First-principles data

ordered Ta₂Mo₀.₅W₀.₅Co₅ (#69) / r²SCAN / mass density 13.20 g cm⁻³ / mean distance to the closest neighbouring atom 2.542 Å / a 7.245 Å / b-axis lattice constant 7.294 Å / unit-cell parameter c 15.17 Å / W–neighbour distance averaged over the 12 closest atoms 2.662 Å
CdPb₃S₂Se₂ (#166), substitutional gallium on the cadmium site (Ga_Cd), substituted fraction x = 1/4 / r²SCAN / a 4.190 Å / unit-cell parameter c 41.25 Å / average distance from the impurity site to the 6 nearest atoms 2.787 Å / relative change in volume per atom -0.458 %